DFT results

r²SCAN on r²SCAN+rVV10 geometries predicts that a surface In atom (bonded to 5 O, and to O of the adsorbate; 1.4 Å below the adsorbate-free surface's top heavy atom; one of 2 alike) beside the adsorbed product of the step OH* + MeOH → OMe* + H2O on OH-terminated bixbyite In2O3(111) with a bridging OH density of 3.4 nm⁻² (surface coverage 0.56 nm⁻²) (remark: the product may have lower forms) has a net Bader charge of the indium atom in the ground state of 1.95 e, a QTAIM charge of In in the presence of the core hole, including the hole's charge of 2.36 e and a spread of initial-state In 3d5/2 binding-energy shifts over like sites (maximum minus minimum) of 0.11 eV. r2SCAN meta-GGA gives vacancy-assisted In migration in hexagonal WC (#187) (replacing tungsten, with a tungsten-site vacancy as its partner) a QTAIM (Bader) net atomic charge of In at the saddle point of 1.23 e, a magnetic moment of In at the transition state of 0 μ_B, a V_rel (saddle point) of 5.3 Å^3, a shortest In–C separation in the transition-state geometry of 2.28 Å and a shortest In–W separation in the transition-state geometry of 2.83 Å. r2SCAN meta-GGA gives vacancy-assisted In migration in hexagonal NbB2 (#191) (replacing niobium, with a niobium-site vacancy as its partner) a net atomic charge of In from Bader analysis, lowest-energy state of 1.28 e, a μ(In) in the lowest-energy state of 0 μ_B, a defect-induced volume change upon relaxation, lowest-energy state of 0.2 Å^3, a nearest indium-boron separation in the lowest-energy state of 2.36 Å and a nearest indium-niobium separation in the lowest-energy state of 2.99 Å. r2SCAN meta-GGA predicts that vacancy-assisted In migration in cubic CoSi2 (#225) (replacing silicon, with a silicon-site vacancy as its partner) has a net atomic charge of In from Bader analysis, lowest-energy state of 0.58 e, a μ(In) in the lowest-energy state of 0 μ_B, a defect-induced volume change upon relaxation, lowest-energy state of -1.2 Å^3, a nearest indium-cobalt separation in the lowest-energy state of 2.48 Å and a nearest indium-silicon separation in the lowest-energy state of 2.71 Å.